Computed values

rhombohedral gallium germanium telluride (GaGeTe) (#166)
functional: HSE06 hybrid DFT
band gap by HSE06: 0.75 eV